DFT results

* Cu3PSSe3 (Cm), Te substituting for Se (site 1 of 2), 1 in 12: r2SCAN meta-GGA substitution energy 0.52 eV
* Pb4SnSSe4 (I4/m), (110) surface, 13.5 Å film: DFT-LDA ionization potential 4.73 eV
* Cu₂AgI₄ (I4̄, No. 82), Te-for-I substitution, 1 in 20: r2SCAN meta-GGA substitution energy 1.12 eV
* Pt₁₀GeSi₄(110) surface (C2/m, No. 12), 10.7 Å film: r2SCAN+SOC density of states within about 0.2 eV of the Fermi level 0.398 states/eV per atom
* Ir₃Ru (P6₃/mmc, No. 194), Ni-for-Ir substitution, 1 in 18: TM (remark: doubtful: it includes the strain energy of another functional's geometry) substitution energy 0.17 eV
* ZnHgCdSe₃(010) surface (Cm, No. 8), 8.4 Å film: SCAN+rVV10 electron affinity 4.42 eV
* Al₉NbTi₂ (C2/m, No. 12), Sn-for-Al substitution (site 2 of 5), 1 in 27: DFT-LDA density of states within about 0.4 eV of the Fermi level 0.344 states/eV per atom
* pilsenite (Bi₄Te₃) (R3̄m, No. 166), Ge-for-Bi substitution (6-fold site), 1 in 16: r2SCAN meta-GGA substitution energy 0.48 eV
* W3Rh5 (Amm2): HSE06 hybrid DFT density of states within about 0.4 eV of the Fermi level 0.555 states/eV per atom
* BiCa(101̄0) surface (P6₃/mmc, No. 194), 4.2 Å film: HSE06 hybrid DFT (remark: doubtful) calculated smallest direct gap 0.793 eV
* SrMgAl3 (I-4m2), neutral Mg vacancy, 45-atom cell: r2SCAN meta-GGA density of states within about 0.4 eV of the Fermi level 0.296 states/eV per atom
* MoAl, (100) film, about 8 Å thick, with Ti for the outermost Al: v2-sregTM work function 4.18 eV
* TiV2Se6, Bi substituting for V in a sheet, 1 in 6: DFT (PBEsol) lattice constant a 3.438 Å, lattice constant b 17.86 Å, height between the outermost atoms 3.291 Å, mean distance from the doped site to its 6 nearest neighbours 2.765 Å, change in area per atom 6.314 %
* Ti₄C₂AsP (P6̄m2, No. 187), neutral antisite C on the As sublattice, 32-atom cell: r2SCAN meta-GGA mean outward shift of the defect site's first shell of neighbours -0.179 Å, largest shift of a host atom 0.181 Å
* Pd5In2Ge (Pbam), Zn substituting for In, 1 in 8: r2SCAN+SOC density of states within about 0.4 eV of the Fermi level 0.355 states/eV per atom
* Ba2Se3S (P1), As substituting for Se (site 2 of 3), 1 in 18: r2SCAN meta-GGA net spin moment of the cell 1 μB, largest spin moment on one atom 0.281 μB
* Pd₂BaGe (P6₃/mmc, No. 194): r2SCAN meta-GGA volume 23.6 Å³ per atom
* Hf2GaN (R-3m), (11-20) surface, 6.4 Å film: BLYP density of states within about 0.2 eV of the Fermi level 0.559 states/eV per atom
* M-type LuTaO4 (C2/c), Au substituting for Ta, 1 in 4: r2SCAN meta-GGA substitution energy 12.67 eV
* LiRbBr₂(100) surface (Immm, No. 71), 10.7 Å film: HSE06 hybrid DFT electron affinity 1.65 eV
* Hg₆Mg₂SeSTe₆ (Pm, No. 6): HSE06 hybrid DFT calculated band gap 0.41 eV
* BiCuAgO₄ (Imma, No. 74): DFT-LDA density of states within about 0.4 eV of the Fermi level 0.468 states/eV per atom, largest spin moment on one atom 0.000 μB
* RuNbZrC(112̄0) surface (P6̄m2, No. 187), 4.7 Å film: HSE06 hybrid DFT calculated band gap 0.00 eV
* hcp Co (P63/mmc), Ge substituting for Co, 2.78% Ge: r2SCAN meta-GGA density of states within about 0.4 eV of the Fermi level 0.815 states/eV per atom, spin polarisation near the Fermi level -66.41 %, net spin moment of the cell 59.16 μB, largest spin moment on one atom 1.791 μB